DFT-PBEsol run on Ni3Nb, (0001)-oriented slab, about 13 Å thick, with V for the outermost Nb finished: mean distance to the nearest neighbour = 2.475 Å, height between the outermost atoms = 10.46 Å, distance from a replaced site to the nearest atom of the rest of the film = 2.459 Å
DFT-r2SCAN run on ZnRa2TeO6 (space group Fm-3m, no. 225), Li_i^×, 30-atom cell, from the pure elements finished: formation energy = 0.44 eV
SOGGA run on In4SbTe3 (space group I4/mmm, no. 139) (remark: doubtful: it includes the strain energy of another functional's geometry) finished: formation energy = -0.21 eV per atom
DFT-HSE06 run on CuBaPS4 (space group I-4, no. 82), (100) facet, 16.9 Å film finished: mean distance to the nearest neighbour = 2.231 Å, distance between the film's outermost nuclei = 15.40 Å, shortest distance between two atoms = 2.005 Å